1. hydrogen-passivated Si(100)-2×1 surface with one H bonded to each dimer Si atom, reaction Si-H* + SiMe3(NHSiMe3) → Si-SiMe3* + SiMe3(NH2) (ligand exchange on a hydrogen-ended surface), cell area 1.18 nm²: r²SCAN+rVV10 H-N distance at the transition state (a bond that the reaction forms) 1.02 Å, Si-Si distance at the transition state (a bond that the reaction forms) 2.80 Å, Si-H distance at the transition state (a bond that the reaction breaks) 2.60 Å, Si-N distance at the transition state (a bond that the reaction breaks) 2.03 Å
2. hydroxylated α-cristobalite SiO₂(101) with 4.9 single silanols per nm², reaction O-Sn(NMe2)3* + H → O-Sn(NMe2)2* + HNMe2 (ligand's removal by a hydrogen atom; following O-H* + Sn(NMe2)4 → O-Sn(NMe2)3* + HNMe2; the grafted Sn is bonded to one O of the surface), 1.63 nm² supercell: r²SCAN+rVV10 H-N distance at the transition state (a bond that the reaction forms) 1.66 Å, Sn-N distance at the transition state (a bond that the reaction breaks) 2.07 Å, lower bound on the transition state's imaginary frequency 739 cm-1